With r2SCAN meta-GGA, we obtain for Cd₄SnSeTe₄ (space group R3m, rhombohedral) (remark: doubtful: it includes the strain energy of another functional's geometry) a formation energy of -0.41 eV per atom.
Calculations on NbV₃Si₄ (space group Pmmm, orthorhombic) with PET-OMat-S (machine-learned potential) yield a formation energy of -0.29 eV per atom.
Calculations on Sc₂Ge₂O₅ (space group P-3m1, trigonal) with rev-vdW-DF2 yield a formation energy of -2.34 eV per atom.
Calculations on Na₂Sb₂O₃S₃ (space group R3, rhombohedral) with r2SCAN meta-GGA yield a formation energy of -0.88 eV per atom.
With MS2, we obtain for zinc-blende BAs a formation energy of -0.12 eV per atom.
With GGA-PBE, we obtain for L10 NiCu (space group P4/mmm) a formation energy of 0.05 eV per atom.
Calculations on ZrGeO4 (space group Cmmm) with SevenNet-0 (machine-learned potential) yield a formation energy of -2.43 eV per atom.
With GGA-PBE, we obtain for CaMgOS (space group Pmmm) a formation energy of -1.83 eV per atom.